Computed values

We ran r2SCAN meta-GGA on an O vacancy decorated with 2 H atoms in the interfacial region of Al2O3 on GaN(0001) (interface 1 between GaN (Ga face, (0001)) and amorphous Al2O3, 0.8 Å into the Al2O3) (remark: one site in one model; a lower structure may be missing; the passivant doesn't stay bonded at the defect; a nearby site is lower; a lower state of another sort isn't counted; includes a wider rearrangement of the stack; not checked against measurements) and found that its binding energy (positive if bound) relative to 2 separate atoms of interstitial H 5.1 Å into the amorphous Al2O3 (Fermi level at the VBM of GaN) is -3.41 eV.